{"formula": "TaHfN₂", "sg": "#164", "case": "Ti_Hf, 1 of 9 replaced", "xc": "r²SCAN", "length of lattice vector a [Å]": 2.994, "cell parameter along the c axis [Å]": 5.794, "avg. dopant–NN distance (6 neighbors) [Å]": 2.246, "change in average atomic volume [%]": -0.913}
{"formula": "ordered In₀.₅Al₀.₅S(100) surface", "sg": "#140", "case": "7.8 Å thick film", "xc": "SCAN+rVV10", "average DOS within approximately ±0.2 eV of the Fermi level [states/eV per atom]": 0.087}
{"formula": "Al₅In₆GeP₁₀Sb₂", "sg": "#8", "case": "close dopant pair", "xc": "GFN1-xTB (tight binding)", "remark": "doubtful: it includes the strain energy of another functional's geometry", "pair interaction energy E_int (negative values indicate attraction) [eV]": 0.284}
{"formula": "Ta6W5Ru", "sg": "Immm", "case": "neutral W vacancy (site 1 of 3), 24-atom cell, from the pure elements", "xc": "LDA", "remark": "doubtful: it includes the strain energy of another functional's geometry", "ΔE_f [eV]": 3.51}
{"formula": "Ni₂Sr₂As₂N(010) surface", "sg": "#12", "case": "4.0 Å thick film", "xc": "r2SCAN+rVV10", "work function [eV]": 2.70}
{"formula": "CoIr₃", "sg": "#44", "xc": "HSE", "magnetic moment [μB/atom]": 0.73}
{"formula": "ordered Y₄Ge₂.₅Sn₀.₅", "sg": "#82", "case": "As_Ge (site 1 of 2), 1 of 10 replaced", "xc": "r²SCAN", "length of lattice vector a [Å]": 8.936, "cell parameter along the c axis [Å]": 8.874, "avg. dopant–NN distance (8 neighbors) [Å]": 3.087, "change in average atomic volume [%]": -0.419}
{"formula": "Sn₂CuRhBa", "sg": "#22", "xc": "LDA", "average DOS within approximately ±0.4 eV of the Fermi level [states/eV per atom]": 0.682}
{"formula": "TaTi2Si3", "sg": "P2/m", "case": "(100) surface, 8.4 Å film", "xc": "r²SCAN", "average DOS within approximately ±0.2 eV of the Fermi level [states/eV per atom]": 0.686}
{"formula": "SnHf₂Se₅Te", "sg": "#8", "case": "isolated sheet, 1-layer", "xc": "r2SCAN+D3(BJ)", "computed direct gap E_g,dir [eV]": 1.050}
{"formula": "HfNiP", "sg": "Pnma", "case": "neutral Ni vacancy, 24-atom cell", "xc": "HSE", "average DOS within approximately ±0.4 eV of the Fermi level [states/eV per atom]": 0.327}
{"formula": "Ni₂ZrSi₂", "sg": "#139", "case": "Pd_Zr, 1 of 5 replaced", "xc": "GGA-PBEsol", "substitution energy [eV]": 3.08}